Calculated properties

Within B2GP-PLYP-D3(BJ)//ωB97X-D3(BJ), gaseous CoI(CO)3 (name: tricarbonyliodocobalt) (remark: not checked against measurements; the double hybrid and the other functionals disagree; a ground state's spin is unsure; spin-contaminated; probably a little low, as the bonds to iodine come out too short) is found to have a vertical electron affinity of 0.56 eV. Br⁻ formation from gaseous SnBr3I by electron-induced ion-pair dissociation, leaving SnBr2I⁺ was studied in B2GP-PLYP-D3(BJ)//ωB97X-D3(BJ) (remark: not checked against measurements), where its thermochemical threshold energy at 0 K equals 7.67 eV.